Calculated properties

## amorphous Al<sub>2</sub>O<sub>3</sub> with 7.2 OH groups/nm², surface Al atom (bonded to 5 O; 2.0 Å below the adsorbate-free surface's top heavy atom) beside reacted Ta(NMe2)5 (turned into C10H31N5Ta (with H from the slab, on O)), adsorbed at an areal density of 0.45/nm²
PBEsol ΔSCF on r²SCAN+rVV10 geometries results
remark: its lab check passed, but had no case like this; one small patch, and a learned potential made the glass; the surface is metastable, as it has a lower form; its calibration, in a metal, may not carry over; other products may be lower
Al 2p3/2 XPS binding energy referred to the vacuum level of the surface before adsorption and calibrated to a single measured peak: 79.34 eV